First-principles data

Au on Si's site in alpha-quartz SiO2 [P3221] (charge -2, spin 1/2, about C1 symmetry, nucleus: O with 1 Si at 1.57 Å and 1 Au at 1.97 Å, 1.97 Å from the atom with the most spin, the higher in isotropic coupling's size of 2 such) was studied in r²SCAN on HSE06 geometries, where its CQ(¹⁷O) equals -4.77 MHz and its spin density integrated over the atom's Voronoi cell equals 0.058 electrons.
Within r²SCAN on HSE06 geometries, interstitial N in monoclinic HfO2 [P21/c] (charge 0, spin 1/2, about C1 symmetry, nucleus: O with 1 N at 1.39 Å and 3 Hf at 2.17 to 2.30 Å, 1.39 Å from the atom with the most spin) is found to have a CQ(¹⁷O) of -9.79 MHz and a spin density integrated over the atom's Voronoi cell of 0.186 electrons.